DFT results

Compound, Symmetry, Functional, Volume [Å³/atom]
ordered Si₀.₅Ge₀.₅O₂, "I4₁md, No. 109", TPSS, 8.8